- KLiTiF6 [Cmcm, no. 63]: r2SCAN+U density 2.75 g/cm³, energy above competing phases 42 meV/atom
- Mn4CBr4 [I-4, no. 82]: r2SCAN+rVV10 density 4.25 g/cm³, energy above competing phases 263 meV/atom, cohesive energy 3.64 eV/atom
- Ba2HgCdO4 [P4/mmm, no. 123]: r2SCAN density 6.53 g/cm³, energy above competing phases 108 meV/atom, cohesive energy 3.93 eV/atom
- matlockite-type lead fluorobromide: r2SCAN+rVV10 density 7.74 g/cm³, energy above competing phases -44 meV/atom, cohesive energy 3.71 eV/atom
- AgCd [R-3, no. 148]: r2SCAN density 9.16 g/cm³, energy above competing phases 99 meV/atom, cohesive energy 1.94 eV/atom, states at Fermi level 0.24 per eV per atom
- NiCuZn2 [Fm-3m, no. 225]: r2SCAN density 8.76 g/cm³, energy above competing phases 13 meV/atom, cohesive energy 3.04 eV/atom, states at Fermi level 0.37 per eV per atom
- K3NaS2 [Ibam, no. 72]: r2SCAN density 1.83 g/cm³, cohesive energy 2.83 eV/atom
- K3CoO2(O2) [Pmmm, no. 47]: HSE06 density 2.41 g/cm³
- YbAuSn [P-62m]: PBE density 11.33 g/cm³, cohesive energy 3.35 eV/atom, states at Fermi level 0.97 per eV per atom
- HfRu2P2 [I4/mmm, no. 139]: PBE density 9.99 g/cm³, energy above competing phases 92 meV/atom, cohesive energy 6.16 eV/atom, states at Fermi level 0.35 per eV per atom
- HfCu [Pm-3m, no. 221]: PBE density 11.77 g/cm³, cohesive energy 5.06 eV/atom, states at Fermi level 1.11 per eV per atom
- BaLuO2Cl [Pnma]: r2SCAN density 6.50 g/cm³, energy above competing phases 216 meV/atom, cohesive energy 5.87 eV/atom